## PdSnF₈ in Imm2, no. 44, compare: mixture
LDA results
LDA-calculated energy gap: 0.78 eV

## Cs₂Hf₄O₉ in C2/m, no. 12, compare: mixture
LDA results
LDA-calculated energy gap: 4.33 eV

## Co3O4 in Cmmm, compare: structure
LDA results
LDA-calculated energy gap: 0.00 eV

## LaWO₃N in Cc, no. 9, compare: mixture
LDA results
LDA-calculated energy gap: 2.59 eV

## antifluorite Ca₂Si, compare: structure
LDA results
LDA-calculated energy gap: 0.40 eV
experimental value: Ca2Si (Pnma): band gap 0.9 eV (298 K, from conductivity slope or optical absorption edge, not stated which)

## CaFeF₅ in C2/c, no. 15, compare: mixture
LDA results
LDA-calculated energy gap: 0.81 eV

## Ca₂Be₂ZrN₄ in P2₁/c, no. 14, compare: mixture
LDA results
LDA-calculated energy gap: 1.04 eV